Within transition-state theory on r²SCAN+rVV10, the reaction O-H* + GaCl3 → O-GaCl2* + HCl on amorphous SiO₂ film surface with an areal OH density of 4.1/nm² (1.45 nm² cell, gas at 10 Pa) (remark: this method missed its lab check on sticking probabilities; one patch of a glass that a learned potential made; the adsorbed and transition states count from slightly different forms of the surface; the reference surface relaxed to a lower form; the slab has a lower form) is found to have a lg(r_net / s⁻¹) per site, competing pathways excluded, T = 150 °C of 2.8, a lg(r_net / s⁻¹) per site, competing pathways excluded, T = 250 °C of 4.1, a lg(r_net / s⁻¹) per site, competing pathways excluded, T = 350 °C of 3.8 and a lg(r_net / s⁻¹) per site, competing pathways excluded, T = 450 °C of 3.3.